DFT results

In3Ir4Fe (P4/mmm), -1.2% biaxial strain parallel to (001); LDA; density of states within about 0.2 eV of the Fermi level: 0.595 states/eV per atom; spin polarisation near the Fermi level: -15.42 %; largest spin moment on one atom: 3.019 μB; orbital moment of the most magnetic element: 0.142 μB; energy relative to the unstrained cell: 3.120 meV/atom; mean in-plane stress, positive in tension: -2.497 GPa
Ir2Sr2GeSi (P4mm); r2SCAN; density of states within about 0.2 eV of the Fermi level: 0.486 states/eV per atom
BiNiNb2 (P21/m), +1% biaxial strain parallel to (010); LDA; density of states within about 0.2 eV of the Fermi level: 0.854 states/eV per atom
SrO4 (C2/c), [100], [010] shear strain component = +3.6%; LAK; density of states within about 0.2 eV of the Fermi level: 1.000 states/eV per atom
MnCaO2 (P4/mmm); LDA (remark: not the ground state); density of states within about 0.2 eV of the Fermi level: 0.316 states/eV per atom; mean Fermi velocity: 2.556 10⁵ m/s; spin polarisation near the Fermi level: -67.85 %; largest spin moment on one atom: 2.863 μB
SnAlAu2Ba (P4/nmm); rSCAN; density of states within about 0.2 eV of the Fermi level: 0.510 states/eV per atom
Mo4Re (I4/m); PBEsol; density of states within about 0.2 eV of the Fermi level: 0.823 states/eV per atom
Ni2SrP2 (I4/mmm), +1.2% biaxial strain parallel to (110); WC; density of states within about 0.2 eV of the Fermi level: 0.638 states/eV per atom
CuO (Cmce); r2SCAN; density of states within about 0.2 eV of the Fermi level: 0.599 states/eV per atom
PdSi (Pm-3m); HISS; density of states within about 0.2 eV of the Fermi level: 0.260 states/eV per atom; mean Fermi velocity: 11.13 10⁵ m/s; energy relative to the Pnma structure: 321.4 meV/atom
AuNi2Fe (R-3m); r2SCAN; density of states within about 0.2 eV of the Fermi level: 0.856 states/eV per atom; mean Fermi velocity: 3.815 10⁵ m/s; spin polarisation near the Fermi level: -67.16 %; largest spin moment on one atom: 3.138 μB
FeTiAs (P-62m); LDA; density of states within about 0.2 eV of the Fermi level: 0.844 states/eV per atom
NiCo2Ti3Si3 (Amm2); r2SCAN; density of states within about 0.2 eV of the Fermi level: 0.644 states/eV per atom
Pd5SrGe2 (Immm), +2.4% biaxial strain parallel to (001); r2SCAN; density of states within about 0.2 eV of the Fermi level: 0.418 states/eV per atom; energy relative to the unstrained cell: 10.90 meV/atom; mean in-plane stress, positive in tension: 4.005 GPa
Ag5ZrMg4 (P4/mmm); r2SCAN; density of states within about 0.2 eV of the Fermi level: 0.460 states/eV per atom
Al4NP2Sb (P3m1); LDA; density of states within about 0.2 eV of the Fermi level: 0.116 states/eV per atom